Computed values

crystal & symmetry & measured & functional & result \\
\hline
C & Fd-3m & smallest direct gap 7.3 eV (diamond, Γ25'v to Γ15c) & GW (G0W0@PBE) & calculated minimum vertical band gap 7.359 eV \\
lithium tantalum niobium oxide Li2TaNbO6 & No. 148 & - & HSE06@PBE & calculated band gap Eg 4.72 eV \\